Simulation summary

Formula  Space group  Method  Remark  Highest phonon wavenumber at q = 0 (without LO–TO splitting) [cm⁻¹]
AlTi2  P-62m  BLYP  without LO-TO splitting  355